Calculated properties

r2SCAN+rVV10 predicts that isolated Sc atom on free-standing monolayer octahedral (1T) PtSe$_{2}$ with one Pt site vacant (adsorbed state for incidence from below) (remark: the atom pulls one of the sheet's from its place) has a q$_{Bader}$(Sc) of 1.62 e, an atomic moment of scandium by Hirshfeld analysis of 0.05 μ_B, a total magnetisation of 1 μ_B, a nearest-neighbour Sc–Pt distance of 2.46 angstrom and a nearest-neighbour Sc–Se distance of 2.71 angstrom.
r2SCAN meta-GGA gives Sc substituting for Hf in HfN (space group Fm$\bar{3}$m, cubic) a Sc Bader charge of 1.73 e, an atomic magnetic moment of scandium of 0 μ_B, a trace of the relaxation volume tensor of -0.6 Å^3 and a shortest Sc-N interatomic distance of 2.26 angstrom.
r2SCAN meta-GGA gives Sc substituting for Hf next to Y substituting for Hf in baddeleyite-type HfO$_{2}$ (charge 0, atom: Sc with 7 O at 2.06 to 2.29 Å, part of the defect) a net Bader charge on Sc in the ground state of 2.09 e.